Calculated properties

formula; space group; case; theory; remark; calculated energy band gap [eV]
CuPt; C2/m; ordered variant in R-3m; DFT (PBEsol); -; 0.0
HfGeO4; Pnc2; -; DFT (LDA); doubtful: it relaxed to a cell whose proportions differ from the given one's by over 8%; 3.9
CaCO3; Pnma; -; DFT (LDA); -; 4.5
Bi3SbS6; -; 2D form; DFT (PBE); -; 0.9